Calculated properties

Formula  Space group  System  Functional  Remark  T$_{ord}$ (fit to magnetic orders in HSE06) [K]
VSI  C2/m  transition: either  HSE06 fit to orders, Monte Carlo  from a model that lacks a coupling along its rows  348